Sr:Hf$_{0.5}$Zr$_{0.5}$O$_{2}$, tetragonal P42/nmc, 3.12% cation-site substitution with 1.56% compensating and 3.12% additional uncompensated O-site vacancies, no applied stress, one SQS realization with cell contents Zr$_{16}$Hf$_{15}$SrO$_{61}$; r2SCAN+rVV10 (remark: the tetragonal cell is distorted, and is tetragonal only on average); average Bader charge of Sr: 1.60 e; average Bader charge of Hf: 2.73 e; average Bader charge of Zr: 2.55 e; average Bader charge of O: -1.37 e